Calculated properties

[r2SCAN+rVV10 with HSE06 band edges] rhombohedral AlF3(01-12)/monoclinic ScTaO4(010): valence offset (film less substrate) = -2.92 eV, conduction offset (film less substrate) = 2.04 eV
[r2SCAN+rVV10] cubic MgCu2(100) on hexagonal Ti(0001), lattice match 2: work of separation = 3.45 J/m², shortest distance across = 2.50 Å, contact potential = -0.471 eV